- monoclinic Sb3ScSe2S2Te2 (Cm, No. 8): rVV10 theoretical band gap 0.7 eV